Simulation summary

ordered Ga0.625Al0.375P (space group Amm2), -1% uniaxial strain along [001]
functional: HSE06
computed lowest direct band-gap energy E_dir: 2.195 eV
strain energy per atom: 0.652 meV/atom
axial stress under uniaxial loading (tensile positive): -0.995 GPa

Ir2Co3PtAl2 (space group Pmmm), +1% biaxial strain in the (001) plane
functional: r²SCAN
volume per atom: 13.3 Å3/atom

Au4Zn4Ge (space group I4/mmm)
functional: PBEsol
volume per atom: 15.8 Å3/atom

Sc4SnAsTe2 (space group P2/m)
functional: r²SCAN
density: 5.360 g cm⁻³
avg. NN distance rNN: 2.832 Å
unit-cell parameter a: 7.095 Å
unit cell dimension b: 4.072 Å
lattice parameter c: 7.135 Å
angle between the a and c axes of the conventional cell: 109.1 °

NiCu7 (space group I4/mmm)
functional: SG4
remark: without LO-TO splitting
highest optical phonon frequency at Γ: 270 cm^-1

YRu3AlSn (space group P-6m2)
functional: PBEsol
density of electronic states g(E) within roughly 0.4 eV on either side of the Fermi level: 1.125 states/eV per atom

CoPtPd2 (space group Pmmm)
functional: HSE06
computed band-gap energy: 0.00 eV

Sr2PdO3 (space group Immm)
functional: HSE06
computed lowest direct band-gap energy E_dir: 2.266 eV

Kr (krypton) (space group Fm-3m), at 8 GPa
functional: LDA
energy at which optical absorption first reaches 10 per micrometre: 8.532 eV
optical reflectivity at a wavelength of 589 nm: 8.183 %
real part of the complex refractive index at 589 nm: 1.801
imaginary refractive index (589 nm): 0.000
real part of the complex refractive index at 193 nm: 2.038
imaginary refractive index (193 nm): 0.000
observed: Kr (solid, Fm-3m) at ambient pressure: refractive index = 1.367 (at 589 nm, 67 K)

BaAuCdGe2 (space group I-4m2)
functional: PBEsol
density of electronic states g(E) within roughly 0.2 eV on either side of the Fermi level: 0.276 states/eV per atom

Ti2CoPtSi2 (space group R3m), on the lattice of Ti2CoNiSi2
functional: PBEsol
density of electronic states g(E) within roughly 0.2 eV on either side of the Fermi level: 0.554 states/eV per atom

SnCd3S4 (space group Pm)
functional: PET-OMat-S (machine-learned potential)
remark: without LO-TO splitting
highest optical phonon frequency at Γ: 285 cm^-1